{"formula": "Cs3KZn2H8", "sg": "No. 164", "xc": "r²SCAN", "energy separation between the two highest valence bands [eV]": 0.32}
{"formula": "In3Ga2", "sg": "No. 15", "xc": "r²SCAN", "CIELAB lightness L*": 93, "CIELAB a* (+ red, − green)": 0.00, "b* (CIELAB color)": 0.00, "CIELAB chroma": 0.00}
{"formula": "IrAsCl2", "sg": "No. 156", "xc": "r2SCAN+rVV10", "V/N [Å³ per atom]": 21.8}
{"formula": "CsLi2OsCl8", "sg": "P-1", "xc": "HSE", "calculated direct gap Eg^dir [eV]": 1.66}
{"formula": "Tl3CrPu2Se6", "sg": "No. 12", "xc": "r2SCAN+rVV10", "5f-projected electron count per Pu site in the occupied bands": 5.3, "occupied Pu 5f band center relative to the valence band maximum [eV]": -0.86, "4p-projected electron count per Se site in the occupied bands": 4.5, "occupied Se 4p band center relative to the valence band maximum [eV]": -2.84}
{"formula": "Sr2Co3O8", "sg": "P-1", "xc": "r2SCAN+U", "ratio of bulk modulus to shear modulus": 2.72, "longitudinal wave speed cL [km/s]": 6.26, "shear-wave speed cs [km/s]": 3.11, "average sound velocity [km/s]": 3.49, "θD [K]": 454, "minimum lattice thermal conductivity κ_min [W/(m·K)]": 1.3}
{"formula": "Al2C", "sg": "No. 194", "xc": "r2SCAN shifted to the HSE06 gap", "refractive index at 589 nm (E ⊥ c)": 4.34, "nc(589 nm)": 4.15}
{"formula": "FeV2O5", "sg": "No. 63", "xc": "HSE", "calculated bandgap energy [eV]": 1.39}
{"formula": "ZrNi4Al3", "sg": "No. 166", "xc": "r²SCAN", "reflectance at a wavelength of 450 nm [%]": 43, "reflectance at a wavelength of 550 nm [%]": 51, "reflectance at a wavelength of 633 nm [%]": 51, "reflectance at a wavelength of 650 nm [%]": 51}
{"formula": "Ti2Ta2Zn", "sg": "No. 69", "xc": "r²SCAN", "N(EF) with SOC [per eV per atom]": 0.96, "binding energy per atom relative to free atoms (SOC included) [eV/atom]": 5.21}
{"formula": "Cu3(PF6)F6", "sg": "No. 229", "xc": "r²SCAN", "stiffness matrix element C11 [GPa]": 173, "stiffness matrix element C12 [GPa]": 45.3, "stiffness matrix element C44 [GPa]": 17.6}
{"formula": "CaMnCmTiO6", "sg": "No. 7", "xc": "r2SCAN+U", "3d-projected electron count per Ti site in the occupied bands": 1.9, "occupied Ti 3d band center relative to the valence band maximum [eV]": -4.56, "2p-projected electron count per O site in the occupied bands": 5.0, "occupied O 2p band center relative to the valence band maximum [eV]": -3.69}
{"formula": "Mn2RhPt", "sg": "No. 123", "xc": "r²SCAN", "reflectance at a wavelength of 450 nm [%]": 65, "reflectance at a wavelength of 550 nm [%]": 64, "reflectance at a wavelength of 633 nm [%]": 61, "reflectance at a wavelength of 650 nm [%]": 60}
{"formula": "TlCu2InS4", "sg": "No. 82", "xc": "r²SCAN", "V/N [Å³ per atom]": 21.7}
{"formula": "Fr2ThI6", "sg": "No. 225", "xc": "HSE", "calculated direct gap Eg^dir [eV]": 3.87, "calculated electronic band gap Eg with SOC included [eV]": 3.60, "calculated lowest direct bandgap including spin-orbit interaction [eV]": 3.60}
{"formula": "Ca4TbO(BO3)3", "sg": "No. 8", "xc": "r²SCAN", "energy separation between the two highest valence bands [eV]": 0.15}
{"formula": "Cs3LaSb2Te6", "sg": "No. 12", "xc": "r2SCAN+rVV10", "occupied Sb 5s band center relative to the valence band maximum [eV]": -8.15, "5p-projected electron count per Sb site in the occupied bands": 2.6, "5s-projected electron count per Te site in the occupied bands": 1.8, "occupied Te 5s band center relative to the valence band maximum [eV]": -10.11, "5p-projected electron count per Te site in the occupied bands": 4.7, "occupied Te 5p band center relative to the valence band maximum [eV]": -1.46}
{"formula": "VRu2Ir", "sg": "No. 38", "case": "Mössbauer signal from 193Ir nuclei", "xc": "r²SCAN", "iridium isomer shift referenced to metallic iridium [mm/s]": 1.24}
{"formula": "neighborite (NaMgF3)", "xc": "HSE", "calculated bandgap energy [eV]": 9.41}
{"formula": "NaCr3O8", "sg": "No. 12", "xc": "r2SCAN+U", "first-order pressure coefficient of the electronic gap [meV/GPa]": -0.7, "calculated dE_g/d ln V [eV]": 0.03, "calculated change in the smallest direct energy gap per unit volumetric strain [eV]": 0.65, "d ln M/d ln V": 0.01, "bulk modulus B [GPa]": 36.9}
{"formula": "SnGeTe2", "sg": "No. 166", "xc": "r2SCAN+rVV10", "m* of holes parallel to the (001) plane [m₀]": 0.027, "hole effective mass along the c axis [m₀]": 0.055}
{"formula": "Sr3Pd4Sn7", "sg": "No. 12", "xc": "r²SCAN", "N(EF) with SOC [per eV per atom]": 0.42}
{"formula": "Fe2P3S", "sg": "Pm", "xc": "HSE", "calculated bandgap energy [eV]": 0.00}
{"formula": "La2PtAs", "sg": "No. 63", "xc": "r2SCAN+rVV10", "DOS at the Fermi level [per eV per atom]": 0.73}
{"formula": "Y4MgIr", "sg": "No. 216", "xc": "r²SCAN", "position of the reflectivity dip [nm]": 620, "minimum reflectance of the dip [%]": 53}
{"formula": "Cs2NpF6", "sg": "P-3m1", "xc": "r²SCAN", "compression modulus [GPa]": 23}
{"formula": "C4H10INO", "sg": "No. 14", "xc": "r2SCAN + SOC", "r2SCAN+SOC band gap [eV]": 4.80}
{"formula": "Sc12MgCo5", "sg": "No. 71", "xc": "r²SCAN", "ΔEf [eV/atom]": -0.14}
{"formula": "TiV3C2As2", "sg": "No. 156", "xc": "r²SCAN", "stiffness matrix element C11 [GPa]": 353, "stiffness matrix element C12 [GPa]": 119, "stiffness matrix element C13 [GPa]": 140, "stiffness matrix element C33 [GPa]": 364, "stiffness matrix element C44 [GPa]": 176, "stiffness matrix element C14 [GPa]": -4.6}
{"formula": "Fe3RuPt12", "sg": "No. 123", "xc": "r²SCAN", "net spin moment [μB/atom]": 0.00}
{"formula": "HfCu2Au", "sg": "No. 59", "xc": "r²SCAN", "reflectance at a wavelength of 450 nm [%]": 48, "reflectance at a wavelength of 550 nm [%]": 50, "reflectance at a wavelength of 633 nm [%]": 51, "reflectance at a wavelength of 650 nm [%]": 52}
{"formula": "Ca3Sb2Te2S4", "sg": "No. 166", "xc": "r2SCAN+rVV10", "stiffness matrix element C11 [GPa]": 96.5, "stiffness matrix element C12 [GPa]": 25.1, "stiffness matrix element C13 [GPa]": 22.7, "stiffness matrix element C33 [GPa]": 52.0, "stiffness matrix element C44 [GPa]": 20.7, "stiffness matrix element C14 [GPa]": -7.6}